Calculated properties

CuIn7Nb8F48 (R-3, no. 148) was studied in DFT (r2SCAN), where its volume equals 19 Å³ per atom.
Within DFT (r2SCAN), Bi4Ti3O12 (Cc, no. 9) is found to have a density of 7.96 g/cm³, an energy above competing phases of -14 meV/atom and a cohesive energy of 5.30 eV/atom. In the lab, Bi4Ti3O12 (phase not stated) shows a density of 7.85 g/cm³ (298 K, orthorhombic crystals).